Simulation summary

We ran GGA-PBEsol on TiSnS<sub>4</sub> (space group Imma) and found that its energy of formation is -0.82 eV per atom.
When K<sub>2</sub>NaTiOF<sub>5</sub> (space group I4mm) is calculated with SevenNet-l3i5 (machine-learned potential), the energy of formation is -3.09 eV per atom.
When Sn4SbAs3S2Te8 (space group Cm) is calculated with LDA (remark: doubtful: it includes the strain energy of another functional's geometry), the energy of formation is -0.20 eV per atom.
When Ti<sub>6</sub>PdSb (space group Pm-3) is calculated with r²SCAN, the energy of formation is -0.40 eV per atom.
We ran GGA-PBEsol on BaSrAg4Sn2S4Se4 (space group P2) and found that its energy of formation is -0.72 eV per atom.
We ran HSE on ordered Al<sub>0.5</sub>In<sub>0.5</sub>B<sub>4</sub>P<sub>3</sub>Sb<sub>2</sub> (space group Pm) (remark: doubtful: it includes the strain energy of another functional's geometry) and found that its energy of formation is 0.05 eV per atom.
We ran HSE06+D3(BJ) on ordered BiSbS<sub>1.5</sub>Se<sub>1.5</sub> (space group Pmc2<sub>1</sub>) (remark: doubtful: it includes the strain energy of another functional's geometry) and found that its energy of formation is -0.38 eV per atom.
We ran HSE on Sc<sub>4</sub>WRu<sub>5</sub> (space group P4/mmm) (remark: doubtful: it includes the strain energy of another functional's geometry) and found that its energy of formation is -0.61 eV per atom.
When LiRuO<sub>3</sub> (space group R-3c) is calculated with MACE-MPA-0 (machine-learned potential), the energy of formation is -1.41 eV per atom.
We ran BLYP+D3(BJ) on MgGe<sub>2</sub>O<sub>5</sub> (space group C2/c) (remark: doubtful: it includes the strain energy of another functional's geometry) and found that its energy of formation is -1.93 eV per atom.
We ran LDA on Nb<sub>2</sub>Rh<sub>3</sub>Zn (space group P4/mmm) (remark: doubtful: it includes the strain energy of another functional's geometry) and found that its energy of formation is -0.43 eV per atom.
When W2Mo2RuRhCo10 (space group Imm2) is calculated with PET-OMat-S (machine-learned potential), the energy of formation is -0.08 eV per atom.
We ran MACE-MPA-0 (machine-learned potential) on Ru<sub>5</sub>Sn<sub>7</sub> (space group I4mm) and found that its energy of formation is -0.14 eV per atom.
We ran r²SCAN on Cr<sub>3</sub>CN (space group Cmcm) and found that its energy of formation is -0.16 eV per atom.
We ran SOGGA11 on Pt<sub>6</sub>CuNi<sub>3</sub>Al<sub>6</sub> (space group I4mm) (remark: doubtful: it includes the strain energy of another functional's geometry) and found that its energy of formation is -0.57 eV per atom.
We ran r²SCAN on RbGaP (space group C2/m) and found that its energy of formation is -0.50 eV per atom.
When Mn<sub>6</sub>BSi<sub>2</sub> (space group P-62m) is calculated with GGA-PBEsol, the energy of formation is -0.39 eV per atom.
When Zr<sub>4</sub>CN<sub>2</sub>O (space group Cmmm) is calculated with SevenNet-0 (machine-learned potential), the energy of formation is -1.72 eV per atom.
We ran r²SCAN+D3(BJ)-ATM on SrScAs (space group P4/nmm) and found that its energy of formation is -1.06 eV per atom.
When Y<sub>4</sub>Zr<sub>4</sub>Bi<sub>3</sub>Sb (space group Amm2) is calculated with GGA-PBEsol, the energy of formation is -0.71 eV per atom.
We ran GGA-PBEsol on Mg2Ge2Se2STe3 (space group Cm) and found that its energy of formation is -0.39 eV per atom.
We ran r²SCAN on Ti<sub>5</sub>Zn<sub>2</sub>Ga<sub>5</sub> (space group C2/m) and found that its energy of formation is -0.42 eV per atom.
We ran GGA-PBEsol on CoPtNiCuAl<sub>4</sub> (space group I4mm) and found that its energy of formation is -0.60 eV per atom.
Experimentally, CaTiO3 (perovskite, Pnma) has a formation enthalpy of -1658.5 kJ/mol (298 K). When tetragonal calcium titanium trioxide is calculated with r²SCAN, the energy of formation is -3.47 eV per atom.